Calculated properties

Q: What does DFT (LDA) give for cubic IrK2Br6 (space group Fm-3m)?
A: The density of states within about 0.4 eV of the Fermi level is 0.763 states/eV per atom.

Q: What does hybrid DFT (HSE06) give for Ca3Cu4Ga4 (space group I-43m)?
A: The density of states within about 0.4 eV of the Fermi level is 0.364 states/eV per atom.

Q: What does DFT (r2SCAN) give for a substitutional antimony impurity at the arsenic site (9-fold site) in hexagonal Rh6ScAs4 (space group P-6m2) (1 in 12)?
A: The density of states within about 0.4 eV of the Fermi level is 0.512 states/eV per atom.

Q: What does DFT (PBEsol) give for hexagonal MoWTaP3 (space group P-6m2)?
A: The density of states within about 0.4 eV of the Fermi level is 0.416 states/eV per atom.

Task: estimate the DFT (LDA) result for a neutral hafnium-on-zirconium antisite in hexagonal MnZr2Hf6 (space group P-62m) (27-atom cell).
Answer: density of states within about 0.4 eV of the Fermi level 1.171 states/eV per atom

Task: estimate the hybrid DFT (HSE06) result for orthorhombic AlRh5 (space group Cmmm).
Answer: density of states within about 0.4 eV of the Fermi level 0.740 states/eV per atom

Task: estimate the DFT (PBEsol) result for tetragonal AuMgSb (space group I-4m2) (under -2% of biaxial strain in the (001) plane).
Answer: density of states within about 0.4 eV of the Fermi level 0.188 states/eV per atom

Task: estimate the DFT (r2SCAN) result for monoclinic AlPd3Pt4 (space group C2/m).
Answer: density of states within about 0.4 eV of the Fermi level 0.910 states/eV per atom

Q: What does hybrid DFT (HSE06) give for a neutral palladium monovacancy (site 5 of 5) in tetragonal Sn3Pd12W (space group P4/mmm) (32-atom cell)?
A: The density of states within about 0.4 eV of the Fermi level is 0.414 states/eV per atom.

Q: What does DFT (r2SCAN) give for a neutral yttrium monovacancy (next to 1 Cu, 2 Se and 3 Te) in rhombohedral CuY8Te4Se3 (space group R-3m) (32-atom cell)?
A: The density of states within about 0.4 eV of the Fermi level is 0.439 states/eV per atom.

Task: estimate the DFT (r2SCAN) result for a neutral S vacancy (site 1 of 5) in Mo3ReS5Se3 (space group Cm) (24-atom cell) (remark: doubtful: the cells may differ in a second way, such as a distortion that only some of them made, so their differences needn't come from the stated change).
Answer: density of states within about 0.4 eV of the Fermi level 0.332 states/eV per atom

Task: estimate the optB88-vdW result for a neutral zirconium-on-aluminum antisite in trigonal Al3Cu2PdZr3 (space group P31m) (27-atom cell).
Answer: density of states within about 0.4 eV of the Fermi level 0.637 states/eV per atom

Q: What does hybrid DFT (HSE06) give for Hf6NbC4N3 (space group Cm)?
A: The density of states within about 0.4 eV of the Fermi level is 0.175 states/eV per atom.

Q: What does DFT (PBEsol) give for neutral interstitial titanium in trigonal Ti2S3 (space group P-31c) (40-atom cell)?
A: The density of states within about 0.4 eV of the Fermi level is 0.662 states/eV per atom.

Q: What does r²SCAN+SOC give for a substitutional vanadium impurity at the molybdenum site (site 2 of 4) in tetragonal Mo7Ti (space group P4/mmm) (1 in 28)?
A: The density of states within about 0.4 eV of the Fermi level is 0.542 states/eV per atom.

Q: What does DFT (r2SCAN) give for Pd substituting for Ni in Ni3Si (space group Pm-3m) (1 in 24)?
A: The density of states within about 0.4 eV of the Fermi level is 0.596 states/eV per atom.